Formula & Space group & Method & Formation enthalpy [eV per atom] \\
\hline
MgTiRhGa & F-43m & GGA-PBEsol & -0.52 \\
Cs2KOCl & P4/mmm & HSE & -1.35 \\